Simulation summary

r2SCAN+D4 run on trigonal HfTeSe (P3m1) finished: cell volume per atom = 28.6 Å³ per atom
r²SCAN run on cubic IrFe (Pm-3m) finished: cell volume per atom = 13.4 Å³ per atom
HSE run on orthorhombic Ti2ScNaO6 (Pmn21) finished: cell volume per atom = 10.4 Å³ per atom
r²SCAN run on L21 SnTiPd2 finished: cell volume per atom = 16.5 Å³ per atom